DFT results

| Compound | Space group | Case | Functional | Remark | Result |
|---|---|---|---|---|---|
| Bi3FeMo2O12 | C2/c | - | GGA-PBE | in its own antiferromagnetic order | magnetic moment per atom 0.0 μB/atom |
| Se$_5$SnSr$_2$ | P2$_1$2$_1$2 | geometry optimized at the r²SCAN+rVV10 level | r²SCAN0 | - | computed min. direct gap 2.64 eV |